DFT results

We ran r²SCAN+U on tetragonal RbK2Mn2F7 (I4/mmm) and found that its field gradient Vzz (Rb) is 0.75 ×10²¹ V/m², its field gradient's asymmetry (Rb) is 0.00, its quadrupole coupling size (Rb) is 2.41 MHz, its highest NQR line (Rb) is 1.20 MHz, its field gradient Vzz (K) is -1.56 ×10²¹ V/m² and its field gradient's asymmetry (K) is 0.00.